Computed values

orthorhombic Nb-Ni-Ir compound NbNiIr in Pnma, (1 0 1) surface plane, without spin polarization | DFT-r2SCAN | work function Φ: 4.45 eV
B19 MoIr in Pmma, (001) surface | DFT-r2SCAN | work function Φ: 5.02 eV
hexagonal lutetium tantalum phosphide (LuTaP2) in P6_3/mmc, (11-22) surface plane | DFT-r2SCAN | work function Φ: 4.00 eV
rhombohedral B2CHf2 in R-3m, (01-15) surface plane | DFT-r2SCAN | work function Φ: 4.04 eV
tetragonal Mg-Pt-Be compound MgPt2Be2 in P4_2/mnm, (3 1 0) surface plane | DFT-PBEsol | work function Φ: 4.44 eV
cubic lithium ruthenium silicide (LiRu2Si) in Fm-3m, (3 3 1) surface plane | DFT-r2SCAN | work function Φ: 3.75 eV
Sc5SiS4 in I4/m, (310) surface | DFT-r2SCAN | work function Φ: 3.09 eV
tetragonal K-Pt-Be compound KPt2Be2 in I4/mmm, (0 0 1) surface plane | DFT-r2SCAN | work function Φ: 1.12 eV
cubic calcium zinc oxide (Ca3ZnO) in Pm-3m, (1 1 0) surface plane | DFT-r2SCAN | work function Φ: 2.66 eV
Li4La3Pt4 in Immm, (015) surface | DFT-r2SCAN | work function Φ: 2.90 eV
Mg5In2Ga in I4/mcm, (112) surface | DFT (LDA) | work function Φ: 3.94 eV
TmH2 in Fm-3m, (331) surface | DFT-PBEsol | work function Φ: 2.26 eV
tetragonal Ru4SnTiWZn in P4/mmm, (1 1 1) surface plane | DFT-r2SCAN | work function Φ: 4.09 eV
cubic Re-Ni compound Re3Ni in Pm-3m, (2 2 1) surface plane, without spin polarization | DFT-r2SCAN | work function Φ: 4.80 eV
Cs2Au3Br in P-3m1, (10-11) surface | r²SCAN+rVV10 | work function Φ: 3.12 eV
monoclinic tantalum tungsten silicide (Ta2W3Si10) in C2/m, (3 1 -1) surface plane | DFT-r2SCAN | work function Φ: 5.05 eV
Li2B in Cmcm, (001) surface | r²SCAN+rVV10 | work function Φ: 2.66 eV
hexagonal tantalum nitride (Ta5N6) in P6_3/mcm, (11-23) surface plane | DFT-r2SCAN | work function Φ: 3.82 eV
cubic Sr-Rh-Cd compound Sr2RhCd in Fm-3m, (1 1 0) surface plane | DFT-r2SCAN | work function Φ: 2.35 eV
orthorhombic strontium aluminum antimonide (Sr5Al2Sb6) in Pbam, (0 4 1) surface plane | r²SCAN+rVV10 | work function Φ: 3.95 eV
orthorhombic copper zinc sulfide (Cu2ZnS6) in Pnnm, (1 0 0) surface plane | r²SCAN+rVV10 | work function Φ: 5.31 eV
Y2MgAu6 in I4/mmm, (110) surface | DFT-r2SCAN | work function Φ: 3.86 eV
cubic PtSbSe in P2_13, (2 1 0) surface plane | DFT (LDA) | work function Φ: 4.91 eV
tetragonal vanadium molybdenum hydride (V2Mo3H) in I-4m2, (0 0 1) surface plane | DFT-r2SCAN | work function Φ: 4.21 eV